First-principles data

We ran PBEsol on Bi3Ba7N2 (I4/mmm) and found that its atomic volume is 34.8 Å3/atom. We ran PBEsol+D3(BJ)-ATM on AlNb2N (P6_3/mmc) (-2.4% biaxial strain in the (10-10) plane) and found that its density of states within about 0.2 eV of the Fermi energy is 0.290 states/eV per atom. We ran PBEsol on MnAu2SiS3Te (Cm) and found that its atomic volume is 21.7 Å3/atom. When ordered Mg0.75Hg0.25S (P-43m) is calculated with PBEsol, the atomic volume is 23.2 Å3/atom. When SnAu6Pd (I4/mmm) is calculated with PBEsol (remark: without LO-TO splitting), the highest phonon wavenumber at q = 0 (without LO–TO splitting) is 151 cm^-1. When CoAgK2Cl6 (P-3m1) is calculated with PBEsol (remark: doubtful), the one-third of the trace of the high-frequency dielectric tensor is 3.481 and the orientationally averaged refractive index in the long-wavelength limit is 1.866. We ran PBEsol on Cu3Au-type SnPt3 (+1% uniaxial strain along [111]) and found that its density of states within about 0.2 eV of the Fermi energy is 0.308 states/eV per atom, its average band velocity magnitude at EF is 3.052 10⁵ m/s, its strain energy per atom is 0.984 meV/atom and its stress along the uniaxial loading direction (positive for tension) is 2.020 GPa. We ran LDA on Mn2Cl2BrI (Cm) (spins parallel) and found that its highest spin moment of any atom is 4.433 μB.